DFT results

* TaPtS4 [P2/m], P = 2 GPa: PBE+D3(BJ) unit-cell parameter a 5.316 Å, lattice parameter b 3.475 Å, unit-cell edge length c 5.932 Å, density ρ 7.641 g/cm^3, average nearest-neighbor distance ⟨dNN⟩ 2.422 Å, minimum first-shell coordination distance d_min of Ta 2.427 Å
* CuO [Cmce], -2.4% (001) biaxial strain: r²SCAN+rVV10 unit-cell parameter a 3.813 Å, lattice parameter b 5.072 Å, unit-cell edge length c 7.993 Å, density ρ 6.836 g/cm^3, average nearest-neighbor distance ⟨dNN⟩ 1.916 Å, minimum first-shell coordination distance d_min of O 1.916 Å; vs observed: unstrained CuO (tenorite, C2/c): density 6.5 g/cm³
* La2ScAlO6 [P4/mmm], at 2.5 GPa: r²SCAN unit-cell parameter a 3.932 Å, unit-cell edge length c 7.730 Å, density ρ 6.193 g/cm^3, average nearest-neighbor distance ⟨dNN⟩ 2.067 Å, minimum first-shell coordination distance d_min of La 2.711 Å, longest La bond length in the first coordination shell 2.804 Å
* Al2CS [R-3m]: PBE unit-cell parameter a 3.206 Å, unit-cell edge length c 16.48 Å, density ρ 3.330 g/cm^3, average nearest-neighbor distance ⟨dNN⟩ 2.220 Å, minimum first-shell coordination distance d_min of Al 2.120 Å, longest Al bond length in the first coordination shell 2.120 Å
* BaTiTe3 [P63/mmc], +2% (0001) biaxial strain: r²SCAN unit-cell parameter a 7.841 Å, unit-cell edge length c 6.301 Å, density ρ 5.622 g/cm^3, average nearest-neighbor distance ⟨dNN⟩ 3.000 Å, minimum first-shell coordination distance d_min of Te 2.785 Å, longest Te bond length in the first coordination shell 2.785 Å
* Ni2AlO4 [Fd-3m]: PBE unit-cell parameter a 8.167 Å, density ρ 5.080 g/cm^3, average nearest-neighbor distance ⟨dNN⟩ 1.873 Å
* Ti2MoN3 [Immm], P = 4 GPa: r²SCAN unit-cell parameter a 2.970 Å, lattice parameter b 4.248 Å, unit-cell edge length c 9.116 Å, density ρ 6.749 g/cm^3, average nearest-neighbor distance ⟨dNN⟩ 2.094 Å, minimum first-shell coordination distance d_min of Ti 2.071 Å
* Ca2CdCr3O9 [P21/m]: PBE+U unit-cell parameter a 8.914 Å, lattice parameter b 3.019 Å, unit-cell edge length c 12.64 Å, β angle of the conventional unit cell 104.6 deg